Calculations on B at the Σ9 (114)[1-10] symmetric tilt grain boundary in fcc Rh (0.82 solute atoms per nm²) with DFT-r2SCAN (remark: this method missed its lab check) yield a segregation energy from its most stable site in bulk Rh (negative if bound) (most stable site) of -0.62 eV.